Computed values

crystal & system & method & remark & oxygen-17 quadrupolar coupling C_Q [MHz] & electric field gradient asymmetry parameter \\
\hline
amorphous InGaZnO4 & O atom (bonded to 1 Ga and 2 Zn; 3.88 Å from the defect) at an O vacancy with one H 2.7 Å away (charge -1; as H on metal; the missing O was bonded to 1 In and 3 Zn; the metals nearest to the vacant site are In at 1.4 Å, Zn at 2.2 Å, Zn at 2.4 Å, Zn at 3.0 Å and In at 3.2 Å) & r2SCAN & such values missed their lab check; a learned potential made the glass; metals trap two of the electrons, and in HSE06 such forms are almost never as stable as charge +1; includes a lasting rearrangement of the glass & 4.80 & 0.07 \\